At the harmonic transition-state theory on rev-vdW-DF2 level, the bond scission of adsorbed CH₃C(O)₂CHC(CH)O that gives CH₃C(O)₂CHC(C)O* and H* on iridium (100) (remark: this method missed its lab check on barriers) shows a log10 of the forward rate constant in s⁻¹ at 200 °C of 5.0, a log10 of the forward rate constant in s⁻¹ at 300 °C of 6.5, a log10 of the forward rate constant in s⁻¹ at 400 °C of 7.5 and a log10 of the backward rate constant in site⁻¹ s⁻¹ at 300 °C and unit coverages of 4.6.
At the harmonic transition-state theory on r2SCAN+rVV10//rev-vdW-DF2 level, the reaction CH3NCHC(CH2)O* → CH3NCH* + CH2CO* on Ni/Si-terminated NiSi(010) (axes b < a < c) (remark: the same calculation in rev-vdW-DF2 missed its lab check on barriers) shows a log10 of the forward rate constant in s⁻¹ at 200 °C of -1.2, a log10 of the forward rate constant in s⁻¹ at 300 °C of 1.3, a log10 of the forward rate constant in s⁻¹ at 400 °C of 3.1 and a log10 of the backward rate constant in site⁻¹ s⁻¹ at 300 °C and unit coverages of -0.2.
At the harmonic transition-state theory on rev-vdW-DF2 level, the conversion of surface-bound BH₃ to surface-bound BH₂ and one H adatom on Ru(101̄5) with acac preadsorbed at an areal density of 1.8 nm⁻² (1.69 nm² cell, acac: acetylacetonate) (remark: this method missed its lab check on clean surfaces' barriers; the barrier may be too high, as the path starts above the reactants' lowest state) shows a log10 of the forward rate constant in s⁻¹ at 200 °C of 9.9, a log10 of the forward rate constant in s⁻¹ at 300 °C of 10.5, a log10 of the forward rate constant in s⁻¹ at 400 °C of 10.9 and a log10 of the backward rate constant in site⁻¹ s⁻¹ at 300 °C and unit coverages of 3.4.
At the harmonic transition-state theory on rev-vdW-DF2 level, the reaction MoH2Cp2* → MoH2(cyclo[CCHCHCHCH])(Cp)* + H* on Mo(110) precovered with 4.6 NH per nm² (1.75 nm² cell) (remark: this method missed its lab check on clean surfaces' barriers; an adsorbate's ring lies on the surface, and has nearly left its metal; the barrier may be too high, as the path starts above the reactants' lowest state; may be too fast, as any rise to the separated fragments isn't counted) shows a log10 of the forward rate constant in s⁻¹ at 200 °C of 1.8, a log10 of the forward rate constant in s⁻¹ at 300 °C of 3.8 and a log10 of the forward rate constant in s⁻¹ at 400 °C of 5.3.
At the harmonic transition-state theory on rev-vdW-DF2 level, the reaction Ti(CH3)2Cp2* → Ti(CH3)Cp2* + CH3* on Si-terminated C54-TiSi2(111) precovered with 7.7 CH3 per nm² (1.82 nm² cell) (remark: this method missed its lab check on clean surfaces' barriers; the surface itself rearranges; may be too fast, as any rise to the separated fragments isn't counted) shows a log10 of the forward rate constant in s⁻¹ at 200 °C of 0.5, a log10 of the forward rate constant in s⁻¹ at 300 °C of 2.5, a log10 of the forward rate constant in s⁻¹ at 400 °C of 3.9 and a common logarithm of the reaction probability per surface collision from the gas phase at 300 °C, layer blocking not included of -10.3.
According to harmonic transition-state theory on rev-vdW-DF2, chd(ads) → cyclo[CH₂CHCHCHCHCH](ads) + H(ads) on F-precovered Rh(111) (9.9 F per nm²) (1.01 nm² cell, chd: 1,3-cyclohexadiene) (remark: this method missed its lab check on clean surfaces' barriers; may be too fast, as any rise to the separated fragments isn't counted) has a log10 of the forward rate constant in s⁻¹ at 200 °C of 12.8, a log10 of the forward rate constant in s⁻¹ at 300 °C of 12.9 and a log10 of the forward rate constant in s⁻¹ at 400 °C of 12.9.
According to harmonic transition-state theory on rev-vdW-DF2, the fragmentation of surface-bound Al(N(CH₃)₂)Cl into AlCl and N(CH₃)₂ adsorbates on the aluminum-terminated (100) facet of NiAl (remark: this method missed its lab check on barriers) has a log10 of the forward rate constant in s⁻¹ at 200 °C of 4.9, a log10 of the forward rate constant in s⁻¹ at 300 °C of 6.4, a log10 of the forward rate constant in s⁻¹ at 400 °C of 7.5 and a log10 of the backward rate constant in site⁻¹ s⁻¹ at 300 °C and unit coverages of 4.7.
According to harmonic transition-state theory on optB88-vdW//rev-vdW-DF2, the reaction Ru(tmm)(CO)3* → Ru(CO)3* + tmm* on Al-terminated RuAl(100) precovered with 14.9 Al per nm² (1.61 nm² cell, tmm: trimethylenemethane) (remark: the same calculation in rev-vdW-DF2 missed its lab check on clean surfaces' barriers; the surface itself rearranges; an adsorbed state may be short-lived; the barrier may be far too high, as the path may not begin at the reactant's lowest pose; the layer is metastable; the path may rise further; only an estimate, as no saddle converged; may be too fast, as any rise to the separated fragments isn't counted) has a log10 of the forward rate constant in s⁻¹ at 200 °C of 5.4, a log10 of the forward rate constant in s⁻¹ at 300 °C of 6.8 and a log10 of the forward rate constant in s⁻¹ at 400 °C of 7.8.
According to harmonic transition-state theory on r2SCAN+rVV10//rev-vdW-DF2, TiI₄* → TiI₃* + I* on Ti-precovered, Al-terminated Al₃Ti(110) (17.9 Ti/nm²) (lateral cell area: 1.4 nm²) (remark: the same calculation in rev-vdW-DF2 missed its lab check on clean surfaces' barriers; may include the slab's own magnetism; the program warned about an electronic state; it may split as it lands; may be too fast, as any rise to the separated fragments isn't counted) has a log10 of the forward rate constant in s⁻¹ at 200 °C of 12.8, a log10 of the forward rate constant in s⁻¹ at 300 °C of 12.8 and a log10 of the forward rate constant in s⁻¹ at 400 °C of 12.7.